Calculated properties

When 2% biaxially tensile-strained free-standing ML 2H-WS2 containing one Ti_W defect is calculated with HSE06 (remark: not checked against measurements), the formation energy when neutral (from hcp Ti and bcc W) is -0.62 eV.